DFT results

Calculations on a neutral vacancy on the Ni sublattice (V_Ni) (next to 4 Cr and 8 Ni) in chromium nickel antimonide CrNi6Sb (P4/mmm, tetragonal) (32-atom cell) with r2SCAN yield a mean outward relaxation of the nearest neighbours around the defect of -0.027 Å and a displacement d_max of the most displaced host atom of 0.031 Å.
Calculations on a neutral vacancy on the Zr sublattice (V_Zr) in Zr-Bi compound ZrBi (P2_13, cubic) (32-atom cell) with r2SCAN yield a mean outward relaxation of the nearest neighbours around the defect of -0.004 Å and a displacement d_max of the most displaced host atom of 0.086 Å.
With r2SCAN, we obtain for a neutral vacancy on the N sublattice (V_N) (site 5 of 6) in indium gallium nitride In5GaN6 (Cm, monoclinic) (36-atom cell) a mean outward relaxation of the nearest neighbours around the defect of -0.003 Å and a displacement d_max of the most displaced host atom of 0.308 Å.
With r2SCAN, we obtain for a neutral vacancy on the Ru sublattice (V_Ru) (next to 4 Al, 1 Ta and 3 Ti) in Ti-Ta-Ru-Al compound TiTa2Ru6Al3 (P-3m1, trigonal) (36-atom cell) a mean outward relaxation of the nearest neighbours around the defect of -0.013 Å and a displacement d_max of the most displaced host atom of 0.057 Å.
Calculations on a neutral vacancy on the Cs sublattice (V_Cs) in cesium uranium zirconium telluride CsUZrTe5 (Pmma, orthorhombic) (32-atom cell) with PBEsol yield a mean outward relaxation of the nearest neighbours around the defect of -0.020 Å and a displacement d_max of the most displaced host atom of 0.067 Å.
With r2SCAN, we obtain for a neutral vacancy on the Au sublattice (V_Au) in Y-Au-Ag compound Y3Au2Ag (P4/mmm, tetragonal) (24-atom cell) a mean outward relaxation of the nearest neighbours around the defect of -0.017 Å and a displacement d_max of the most displaced host atom of 0.125 Å.
Calculations on a neutral vacancy on the Ga sublattice (V_Ga) (next to 3 As and 1 P) in InGa3P2As2 (P3m1, trigonal) (32-atom cell) with r2SCAN yield a mean outward relaxation of the nearest neighbours around the defect of -0.070 Å and a displacement d_max of the most displaced host atom of 0.099 Å.
With r2SCAN, we obtain for a neutral Y vacancy (next to 4 S and 2 Te) in Y3Te2S2 (P-1) (35-atom cell) a mean outward relaxation of the nearest neighbours around the defect of 0.073 Å and a displacement d_max of the most displaced host atom of 0.189 Å.
Calculations on a neutral Se vacancy in Y2SSeH2 (P-3m1) (24-atom cell) with r2SCAN yield a mean outward relaxation of the nearest neighbours around the defect of -0.042 Å and a displacement d_max of the most displaced host atom of 0.091 Å.
With r2SCAN, we obtain for neutral Ba on the La site (Ba_La) in barium lanthanum telluride BaLaTe2 (P4/mmm, tetragonal) (32-atom cell) a mean outward relaxation of the nearest neighbours around the defect of 0.108 Å and a displacement d_max of the most displaced host atom of 0.121 Å.
Calculations on a neutral Al vacancy in Pd5Au2Al (I4/mmm) (32-atom cell) with r2SCAN yield a mean outward relaxation of the nearest neighbours around the defect of 0.003 Å and a displacement d_max of the most displaced host atom of 0.022 Å.
Calculations on a neutral vacancy on the Mg sublattice (V_Mg) in Ca-Mg-Co compound CaMg2Co9 (R-3m, rhombohedral) (36-atom cell) with PBEsol yield a mean outward relaxation of the nearest neighbours around the defect of -0.016 Å and a displacement d_max of the most displaced host atom of 0.106 Å.